{"formula": "rock-salt SnAs", "sg": "Fm-3m, #225", "case": "+1.2% shear strain between [110] and [001]", "xc": "CHGNet 0.3.0 (machine-learned potential)", "strain energy Es [meV atom⁻¹]": 0.013, "τ_shear [GPa]": 0.013}
{"formula": "ordered W0.375Mo0.625N", "sg": "P-3m1, #164", "case": "-2% biaxial strain in the (0001) plane", "xc": "PET-OMAD-S (machine-learned potential)", "strain energy Es [meV atom⁻¹]": 16.09, "mean biaxial stress (tension positive) [GPa]": -13.54}
{"formula": "ordered In0.5Al0.5P0.5As0.5", "sg": "P3m1, #156", "case": "+1.5% uniaxial strain along [11-20]", "xc": "PBE", "strain energy Es [meV atom⁻¹]": 1.506, "uniaxial stress (+ tensile, − compressive) [GPa]": 1.302}
{"formula": "ordered In0.5Al0.5N", "sg": "P3m1, #156", "case": "+1% biaxial strain in the (10-10) plane", "xc": "LDA", "strain energy Es [meV atom⁻¹]": 2.502, "mean biaxial stress (tension positive) [GPa]": 3.120}
{"formula": "Ga3Al3As5Sb", "sg": "Cm, #8", "case": "+2% biaxial strain in the (001) plane, other dimensions held", "xc": "MACE-MPA-0+D3(BJ) (machine-learned potential)", "strain energy Es [meV atom⁻¹]": 10.01, "mean biaxial stress (tension positive) [GPa]": 3.208}
{"formula": "LiCu3", "sg": "I4/mmm, #139", "case": "-0.5% biaxial strain in the (110) plane", "xc": "PET-MAD-S 1.6 (machine-learned potential)", "strain energy Es [meV atom⁻¹]": 0.350, "mean biaxial stress (tension positive) [GPa]": -0.955}
{"formula": "Ba3Zr2TiO9", "sg": "P4/mmm, #123", "case": "+1% uniaxial strain along [110]", "xc": "r²SCAN", "strain energy Es [meV atom⁻¹]": 0.972, "uniaxial stress (+ tensile, − compressive) [GPa]": 2.536}
{"formula": "ordered MoS1.25Se0.75", "sg": "Pm, #6", "case": "-0.8% biaxial strain in the (001) plane", "xc": "PET-MAD-S 1.6+D3(BJ) (machine-learned potential)", "strain energy Es [meV atom⁻¹]": 1.915, "mean biaxial stress (tension positive) [GPa]": -2.067}
{"formula": "PtNi2Al3", "sg": "Fmm2, #42", "case": "+2.4% uniaxial strain along [100], other dimensions held", "xc": "EAM (force field)", "strain energy Es [meV atom⁻¹]": 3.794, "uniaxial stress (+ tensile, − compressive) [GPa]": 3.257}
{"formula": "ordered W0.25Mo0.75S2", "sg": "Imm2, #44", "case": "-1% uniaxial strain along [001]", "xc": "rev-vdW-DF2", "strain energy Es [meV atom⁻¹]": 1.272, "uniaxial stress (+ tensile, − compressive) [GPa]": -2.169}
{"formula": "ordered Hf0.25Zr0.25Ti0.5Si", "sg": "Pm, #6", "case": "+1% biaxial strain in the (001) plane, other dimensions held", "xc": "PET-OMat-S (machine-learned potential)", "strain energy Es [meV atom⁻¹]": 3.454, "mean biaxial stress (tension positive) [GPa]": 3.317}
{"formula": "ordered Hg0.5Cd0.5CO3", "sg": "R-3, #148", "case": "+4.5% biaxial strain in the (0001) plane", "xc": "PET-OMat-S+D3(BJ) (machine-learned potential)", "strain energy Es [meV atom⁻¹]": 21.17, "mean biaxial stress (tension positive) [GPa]": 6.344}
{"formula": "ordered In0.25Al0.75P0.5As0.5", "sg": "Pm, #6", "case": "+2.4% biaxial strain in the (001) plane", "xc": "SevenNet-0 (machine-learned potential)", "strain energy Es [meV atom⁻¹]": 10.87, "mean biaxial stress (tension positive) [GPa]": 3.022}
{"formula": "Al6N5P", "sg": "Cm", "case": "-3% biaxial strain in the (001) plane, other dimensions held", "xc": "MACE-MPA-0 (machine-learned potential)", "strain energy Es [meV atom⁻¹]": 25.24, "mean biaxial stress (tension positive) [GPa]": -11.64}
{"formula": "Al5PAs2Sb2", "sg": "Cm", "case": "+2.4% uniaxial strain along [001], other dimensions held", "xc": "PET-MAD-S 1.6 (machine-learned potential)", "strain energy Es [meV atom⁻¹]": 5.447, "uniaxial stress (+ tensile, − compressive) [GPa]": 2.898}
{"formula": "Pb3Sn3S5Se", "sg": "Cm, #8", "case": "-1.5% biaxial strain in the (001) plane", "xc": "PBEsol", "strain energy Es [meV atom⁻¹]": 3.641, "mean biaxial stress (tension positive) [GPa]": -1.555}
{"formula": "Lu4ScGaAl2O12", "sg": "R3, #146", "case": "+1.2% uniaxial strain along [1-100]", "xc": "SevenNet-0 (machine-learned potential)", "strain energy Es [meV atom⁻¹]": 1.094, "uniaxial stress (+ tensile, − compressive) [GPa]": 2.492}
{"formula": "NbV3O8", "sg": "Pmmm, #47", "case": "+1.5% shear strain between [100] and [010]", "xc": "SevenNet-0 (machine-learned potential)", "strain energy Es [meV atom⁻¹]": 0.102, "τ_shear [GPa]": 0.247}
{"formula": "B2 AgF", "case": "-1% biaxial strain in the (001) plane", "xc": "PET-OMat-S (machine-learned potential)", "strain energy Es [meV atom⁻¹]": 1.032, "mean biaxial stress (tension positive) [GPa]": -1.146}
{"formula": "MgHfSi2O7", "sg": "C2", "case": "+3% uniaxial strain along [010]", "xc": "PBE", "strain energy Es [meV atom⁻¹]": 5.079, "uniaxial stress (+ tensile, − compressive) [GPa]": 4.827}
{"formula": "2H-SiC", "sg": "P63mc, #186", "case": "-1.5% biaxial strain in the (0001) plane", "xc": "PBE", "strain energy Es [meV atom⁻¹]": 9.132, "mean biaxial stress (tension positive) [GPa]": -9.355}
{"formula": "Hf2N", "sg": "P42/mnm, #136", "case": "+2% uniaxial strain along [001]", "xc": "CHGNet 0.3.0 (machine-learned potential)", "strain energy Es [meV atom⁻¹]": 2.448, "uniaxial stress (+ tensile, − compressive) [GPa]": 2.309}
{"formula": "H2Mg2SiO5", "sg": "Imm2, #44", "case": "+2% biaxial strain in the (001) plane, other dimensions held", "xc": "MACE-MPA-0+D3(BJ) (machine-learned potential)", "strain energy Es [meV atom⁻¹]": 5.421, "mean biaxial stress (tension positive) [GPa]": 3.562}
{"formula": "GeSiN2O", "sg": "Cm", "case": "-1.2% uniaxial strain along [001]", "xc": "PBEsol", "strain energy Es [meV atom⁻¹]": 1.618, "uniaxial stress (+ tensile, − compressive) [GPa]": -3.167}